First-principles data

r2SCAN predicts that Ca5Te3O14 [Cmce] has a theoretical lowest direct bandgap of 2.73 eV and a theoretical energy gap including spin-orbit interaction of 2.62 eV.
HSE06 predicts that Tl2UPuS4 [P2/m] has a theoretical lowest direct bandgap of 0.76 eV.
HSE06 predicts that CdCl2-type NiCl2 [R-3m] has a theoretical lowest direct bandgap of 4.35 eV. As measured, it has a band gap of 4.7 eV.
HSE06 gives Li2TlIO6 [R3] a theoretical lowest direct bandgap of 2.65 eV, a theoretical energy gap including spin-orbit interaction of 2.41 eV and a theoretical Eg^dir (with SOC) of 2.65 eV.
HSE06 predicts that MgGaAs [C2] has a theoretical lowest direct bandgap of 0.65 eV and a theoretical energy gap including spin-orbit interaction of 0.51 eV.
r2SCAN+U+rVV10 gives PbMoCl6 [C2/c] a theoretical lowest direct bandgap of 1.26 eV and a theoretical energy gap including spin-orbit interaction of 1.22 eV.
HSE06 predicts that C5H18CeClO10 [P-1] has a theoretical lowest direct bandgap of 4.47 eV.
HSE06 gives K2TlNbO4 [Fmm2] a theoretical lowest direct bandgap of 4.44 eV, a theoretical energy gap including spin-orbit interaction of 3.69 eV and a theoretical Eg^dir (with SOC) of 4.16 eV.
HSE06 gives NaIn2PaSe4 [P2/m] a theoretical lowest direct bandgap of 1.24 eV, a theoretical energy gap including spin-orbit interaction of 0.69 eV and a theoretical Eg^dir (with SOC) of 1.01 eV.
HSE06 gives FrLiCdS2 [I-4m2] a theoretical lowest direct bandgap of 3.00 eV, a theoretical energy gap including spin-orbit interaction of 2.94 eV and a theoretical Eg^dir (with SOC) of 2.94 eV.
HSE06 gives Ag5GeO4 [P2_1/c] a theoretical lowest direct bandgap of 1.86 eV and a theoretical energy gap including spin-orbit interaction of 1.67 eV.
HSE06 predicts that Li6MgBr2Cl6 [Fm-3m] has a theoretical lowest direct bandgap of 7.09 eV and a theoretical energy gap including spin-orbit interaction of 7.00 eV.
HSE06 predicts that Rb2TeS4 [C2/m] has a theoretical lowest direct bandgap of 2.47 eV, a theoretical energy gap including spin-orbit interaction of 2.31 eV and a theoretical Eg^dir (with SOC) of 2.44 eV.
HSE06 predicts that LiTl2SbS4 [I-4] has a theoretical lowest direct bandgap of 2.68 eV, a theoretical energy gap including spin-orbit interaction of 2.38 eV and a theoretical Eg^dir (with SOC) of 2.63 eV.
HSE06 predicts that BaS [Pm-3m] has a theoretical lowest direct bandgap of 2.51 eV and a theoretical energy gap including spin-orbit interaction of 2.42 eV. As measured, BaS (Fm-3m) has a band gap of 3.78 eV. As measured, BaS (NaCl structure, Fm-3m) has a smallest direct gap of 3.94 eV (2 K, at X).
HSE06 predicts that pyrochlore Lu2Sn2O7 has a theoretical lowest direct bandgap of 4.42 eV, a theoretical energy gap including spin-orbit interaction of 4.40 eV and a theoretical Eg^dir (with SOC) of 4.40 eV.
r2SCAN+U predicts that K2UBrCl6 [P1] has a theoretical lowest direct bandgap of 0.93 eV and a theoretical energy gap including spin-orbit interaction of 0.71 eV.
HSE06 predicts that K5TlCl6 [C2/m] has a theoretical lowest direct bandgap of 5.51 eV, a theoretical energy gap including spin-orbit interaction of 5.15 eV and a theoretical Eg^dir (with SOC) of 5.15 eV.
HSE06 gives Sr2ErCu2GaO7 [Ima2] (remark: 4f levels left out) a theoretical lowest direct bandgap of 3.55 eV.
HSE06 gives Cs3BiBr6 [P4_2/m] a theoretical lowest direct bandgap of 4.35 eV, a theoretical energy gap including spin-orbit interaction of 3.22 eV and a theoretical Eg^dir (with SOC) of 3.30 eV.
HSE06 gives Fr4PoS [P4/mmm] a theoretical lowest direct bandgap of 1.84 eV, a theoretical energy gap including spin-orbit interaction of 1.42 eV and a theoretical Eg^dir (with SOC) of 1.42 eV.
HSE06 predicts that NH4Sn(HPO4)F [Pnma] has a theoretical lowest direct bandgap of 4.04 eV, a theoretical energy gap including spin-orbit interaction of 3.67 eV and a theoretical Eg^dir (with SOC) of 4.03 eV.
HSE06 predicts that C8H17NO8 [P-1] has a theoretical lowest direct bandgap of 6.25 eV and a theoretical energy gap including spin-orbit interaction of 6.14 eV.
GW (G₀W₀@r2SCAN) predicts that KNaSe [Pnma] has a theoretical lowest direct bandgap of 4.15 eV, a Z(VBM) of 0.78, a quasiparticle weight at the conduction band minimum of 0.83, a theoretical energy gap including spin-orbit interaction of 4.06 eV and a theoretical Eg^dir (with SOC) of 4.06 eV.